PBEsol gives TaReS₂Se₂ (space group #156) (remark: doubtful: it includes the strain energy of another functional's geometry) a heat of formation of -0.64 eV per atom.
r²SCAN gives Hf₂ZrSiO₈ (space group #3) a heat of formation of -3.50 eV per atom.
LDA predicts that Ga6P5As (space group C222) (remark: doubtful: it includes the strain energy of another functional's geometry) has a heat of formation of -0.37 eV per atom.
PET-OMAD-S (machine-learned potential) predicts that silver sulfide (Ag₂S) (space group #224) has a heat of formation of 0.04 eV per atom. When Ag2S (P21/c) is measured, the formation enthalpy is -32.6 kJ/mol.